First-principles data

Q: What does PBE give for Si3GePb2 in F222 (on the lattice of Si3GeSn2)?
A: The D(E) averaged from about 0.2 eV below to about 0.2 eV above EF is 0.445 states/eV per atom.

Q: What does PBE give for La2SiGe in Pmn21?
A: The D(E) averaged from about 0.2 eV below to about 0.2 eV above EF is 0.793 states/eV per atom.